beta-trisilicon tetranitride (space group P6_3/m), Mg incorporated on the Si sublattice next to P incorporated on the Si sublattice, charge -1 by DFT (r2SCAN) (remark: such values missed their lab check) -> initial-state N 1s binding-energy shift from the perfect crystal (one atom 3.3 Å from the defect's centre) -2.27 eV, initial-state Si 2p binding-energy shift from the perfect crystal (mean over 2 atoms 3.3 Å from the defect's centre) -0.10 eV, initial-state Si 2p binding-energy shift from the perfect crystal (mean over 2 atoms 3.4 Å from the defect's centre) -1.03 eV, initial-state N 1s binding-energy shift from the perfect crystal (one atom 3.4 Å from the defect's centre) -0.46 eV, initial-state Si 2p binding-energy shift from the perfect crystal (one atom 3.9 Å from the defect's centre) -0.06 eV, initial-state Si 2p binding-energy shift from the perfect crystal (mean over 2 atoms 4.0 Å from the defect's centre) -1.00 eV
gas-phase dissociative electron attachment e⁻ + InH2(NHtBu) → InH2 + NHtBu⁻ by ωB97M-V//ωB97X-D3(BJ) (remark: not checked against measurements) -> thermochemical threshold energy at 0 K 2.30 eV
the first transition state in the aqueous cleavage of the Si-Cl bond of Si(OSiH3)(OH)2-Cl (a cluster model of SiO2 with leftover Cl) by HF2⁻, 3 further explicit waters, etchant at 1 mol/L, associative path; at this point: Si-F forms by ωB97M-V/SMD//B3LYP-D4 -> Si-Cl Wiberg bond order (bond to the leaving group) 0.69, intrinsic atomic orbital charge on the central Si 1.77 e, intrinsic atomic orbital charge on the leaving Cl -0.47 e, Si-F Wiberg bond order (forming bond) 0.21
oxygen outdiffusion at the rhodium (111) surface, the most weakly bound atom of an adsorbed layer of 10.6 O atoms/nm² (6 per cell), with the others left on the surface, from its most stable site up to 2.15 Å deep to that on the surface by RPBE on rescaled rev-vdW-DF2 geometries (remark: not checked against measurements; the saddle leads to a state with a displaced host atom) -> overall barrier (without zero-point energy) 0.39 eV
clean (0001) surface of ruthenium, reaction [C2H5O]* + Hf(NMe2)4 → NMe2* + [C2H5O]Hf(NMe2)3 (Hf(NMe2)4 = tetrakis(dimethylamido)hafnium) at a full inhibitor layer of ethanol (bound by EtOH → C2H5O* + ½ H2; 5.7 per nm²), less one molecule per cell,, 1.57 nm² cell, gas at 10 Pa by transition-state theory on rev-vdW-DF2//r2SCAN+rVV10 (remark: not checked against measurements; from a constrained structure, not a true saddle; the separated products may be too high; the top may be a constrained point on the way into the layer; with estimated vibrations) -> log10 of the net rate per site in s⁻¹, ignoring competing reactions (150 °C) -16.9, log10 of the net rate per site in s⁻¹, ignoring competing reactions (250 °C) -14.9, log10 of the net rate per site in s⁻¹, ignoring competing reactions (350 °C) -13.6
nickel monoaluminide (space group Pm-3m), under a constant hydrostatic pressure of 8 GPa, in tension along [111], other stresses relaxed, stress and strain counted from the hydrostatic state by DFT (r2SCAN) (remark: past the first instability in r2SCAN) -> stiffness of the softest long-wavelength acoustic wave (at 15% tensile strain) 16.7 GPa, stiffness of the softest long-wavelength acoustic wave (at 17.5% tensile strain) 11.8 GPa, stiffness of the softest long-wavelength acoustic wave (at 20% tensile strain) 6.9 GPa
gas-phase reaction CH2CHCHCCCH2 → CH2CHCCCCH2 + H by CCSD(T)//PBE0-D3(BJ) -> reaction enthalpy at 298 K 374.3 kJ/mol
reactant complex of the gas-phase reaction HfCpCl3 + Si(OCH3)(OSiH3)3 → Hf(OSi(OSiH3)3)CpCl2 + CH3Cl, singlet; second reactant: a molecular model of a methoxy group; surface modeled: silica by ωB97X-D3(BJ) -> C-Cl distance (bond that the reaction forms) 3.44 Å, C-Cl Mayer bond order (bond that the reaction forms) 0.00
a 6-atom Cu cluster on bare α-MoO3(010), lowest form found, unreacted with the surface by DFT (PBEsol) (remark: the same calculation in r2SCAN+rVV10 missed its lab check; may include a change of the surface itself) -> binding energy per atom against isolated adatoms (positive if bound) 0.09 eV, energy per atom relative to the bulk metal 0.99 eV, binding energy per atom against free atoms (positive if bound) 3.09 eV, energy to split into adsorbed clusters of 4 and 2 atoms -0.24 eV, energy to split into adsorbed clusters of 3 and 3 atoms 0.78 eV
gas-phase reaction WH2⁻ → WH + H⁻ by ωB97M-V//ωB97X-D3(BJ) (remark: not checked against measurements) -> dissociation energy at 0 K 2.89 eV
the gas-phase reaction Sn(iBu)4 → SnH(iBu)3 + Me2C=CH2 by transition-state theory on PBE0-D3(BJ) (remark: not checked against measurements) -> log10 of the high-pressure rate constant in s⁻¹ (200 °C) -18.4, log10 of the high-pressure rate constant in s⁻¹ (300 °C) -12.8, log10 of the high-pressure rate constant in s⁻¹ (400 °C) -8.9
aqueous cleavage of the Si-O bond of Si(OH)2-O in the ring Si(OH)2O(SiH2O)4 (a cluster model of SiO2) by water (helped by H3PO4), 3 further explicit waters, etchant at 1 mol/L, associative path by ωB97M-V/C-PCM//B3LYP-D4 (remark: this method missed its lab check; the change with temperature is unreliable) -> log10 of the Eyring rate per bond in s⁻¹ (80 °C, 1 mol/L of etchant) -3.7, log10 of the Eyring rate per bond in s⁻¹ (160 °C, 1 mol/L of etchant) -2.8